DFT results

When a surface Ru atom (bonded to 9 Ru, and to Cl and Mo of the adsorbate; 0.1 Å above the adsorbate-free surface's top heavy atom) beside the adsorbed product of the step MoOCl4 → MoOCl3* + Cl* on bare Ru(0001) surface (coverage 0.99 per nm²) is calculated with r2SCAN ΔSCF on r2SCAN+rVV10 geometries (remark: its lab check passed, but had no case like this; the product may have lower forms), the core-level Ru 3d5/2 binding energy (from the Fermi level, calibrated to one measured line) is 279.78 eV, the core-level Ru 3d5/2 binding-energy shift (relative to the substrate's own line) is -0.21 eV, the initial-state part of the Ru 3d5/2 shift (relative to the substrate's own line) is -0.14 eV and the final-state (screening) part of the Ru 3d5/2 shift (relative to the substrate's own line) is -0.07 eV.